{"formula": "amorphous-phase InGaZnO4", "case": "Ga atom (bonded to 5 O; 3.17 Å from the defect) at interstitial H (charge -1; as a hydroxyl; nearest metals In at 2.4 Å, Zn at 2.5 Å, Ga at 2.6 Å, Zn at 2.9 Å and In at 3.0 Å)", "xc": "HSE06 on r2SCAN geometries", "remark": "such values missed their lab check; a learned potential made the glass; the structure isn't a minimum in HSE06; it may ionize in a larger cell; metals trap two of the electrons, and in HSE06 such forms are almost never as stable as charge +1", "quadrupole coupling C_Q of ⁷¹Ga [MHz]": -14.9}